Computed values

1. La2PdSb2 in P-6m2: r2SCAN+rVV10 calculated density 7.05 g/cm^3, crystal binding energy relative to isolated atoms 5.00 eV/atom, Fermi-level density of states 0.038 per eV per atom
2. CrBeP4 in P2/m: r2SCAN meta-GGA calculated density 3.60 g/cm^3, energy above the convex hull of competing phases 247 meV/atom, crystal binding energy relative to isolated atoms 3.64 eV/atom, Fermi-level density of states 0.31 per eV per atom
3. KSnBr3 in R-3: r2SCAN+rVV10 calculated density 3.48 g/cm^3, energy above the convex hull of competing phases 43 meV/atom, crystal binding energy relative to isolated atoms 3.03 eV/atom
4. CuTlGe2P4 in I-4: r2SCAN meta-GGA calculated density 5.33 g/cm^3, energy above the convex hull of competing phases 50 meV/atom, crystal binding energy relative to isolated atoms 3.48 eV/atom
5. NaSrP in Pnma: r2SCAN meta-GGA calculated density 3.08 g/cm^3, energy above the convex hull of competing phases 8 meV/atom, crystal binding energy relative to isolated atoms 3.07 eV/atom
6. LiLa2Mg3 in P63/mmc: r2SCAN meta-GGA calculated density 3.53 g/cm^3, energy above the convex hull of competing phases 36 meV/atom, crystal binding energy relative to isolated atoms 2.51 eV/atom, Fermi-level density of states 0.95 per eV per atom
7. Ca3In in Pm-3m: DFT (PBEsol) calculated density 3.07 g/cm^3, Fermi-level density of states 1.82 per eV per atom
8. AlPN2 in P21: r2SCAN meta-GGA calculated density 2.74 g/cm^3, energy above the convex hull of competing phases 133 meV/atom, crystal binding energy relative to isolated atoms 4.99 eV/atom
9. BiGaO3 in Pmc21: r2SCAN meta-GGA calculated density 8.17 g/cm^3, crystal binding energy relative to isolated atoms 4.38 eV/atom
10. KNb2Cl11 in P-1: r2SCAN+rVV10 calculated density 2.76 g/cm^3, energy above the convex hull of competing phases 1 meV/atom, crystal binding energy relative to isolated atoms 3.77 eV/atom
11. PdGaO2 in R-3m: r2SCAN meta-GGA calculated density 7.66 g/cm^3, energy above the convex hull of competing phases 21 meV/atom, crystal binding energy relative to isolated atoms 4.58 eV/atom, Fermi-level density of states 0.11 per eV per atom
12. Ge2As2Te5 in P-3m1: r2SCAN+D4 calculated density 6.28 g/cm^3, energy above the convex hull of competing phases 39 meV/atom; vs observed: density 6.3 g/cm³ (trigonal, X-ray density)
13. LiHg(BF4)F2 in P1: r2SCAN meta-GGA calculated density 4.55 g/cm^3, crystal binding energy relative to isolated atoms 4.10 eV/atom
14. LiAgBr2 in P4/mmm: r2SCAN meta-GGA calculated density 4.93 g/cm^3, energy above the convex hull of competing phases 22 meV/atom, crystal binding energy relative to isolated atoms 2.85 eV/atom
15. LaSnO2Cl in I4mm: r2SCAN meta-GGA calculated density 5.52 g/cm^3, energy above the convex hull of competing phases 78 meV/atom, crystal binding energy relative to isolated atoms 5.42 eV/atom
16. SrPtCd in Pnma: r2SCAN meta-GGA calculated density 9.01 g/cm^3, energy above the convex hull of competing phases -32 meV/atom, crystal binding energy relative to isolated atoms 3.60 eV/atom, Fermi-level density of states 0.34 per eV per atom